Computed values

With HSE06, we obtain for NiTe6O13 [R-3] a calculated minimum vertical gap between the valence and conduction bands of 4.25 eV and a bandgap calculated with spin–orbit coupling (SOC) of 4.12 eV.

With HSE06, we obtain for KPaTeO6 [P-31c] a calculated minimum vertical gap between the valence and conduction bands of 4.53 eV, a bandgap calculated with spin–orbit coupling (SOC) of 4.33 eV and a calculated smallest direct gap including spin–orbit coupling (SOC) of 4.46 eV.

With HSE06, we obtain for RbPdH [Cmcm] a calculated minimum vertical gap between the valence and conduction bands of 1.85 eV and a bandgap calculated with spin–orbit coupling (SOC) of 1.74 eV.

Calculations on Mo3S7Cl4 [P2_1/c] with HSE06 yield a calculated minimum vertical gap between the valence and conduction bands of 2.73 eV and a bandgap calculated with spin–orbit coupling (SOC) of 2.72 eV.

With HSE06, we obtain for V7Sb3O24 [P1] a calculated minimum vertical gap between the valence and conduction bands of 2.34 eV and a bandgap calculated with spin–orbit coupling (SOC) of 2.32 eV.

Calculations on SrAg2NpBr8 [P-1] with HSE06 yield a calculated minimum vertical gap between the valence and conduction bands of 2.08 eV.

Calculations on Ag3Co(CN)6 [P-31m] with HSE06 yield a calculated minimum vertical gap between the valence and conduction bands of 4.98 eV and a bandgap calculated with spin–orbit coupling (SOC) of 4.81 eV.

With HSE06, we obtain for Sr2CaBiP [P4/mmm] a calculated minimum vertical gap between the valence and conduction bands of 0.31 eV and a bandgap calculated with spin–orbit coupling (SOC) of 0.00 eV.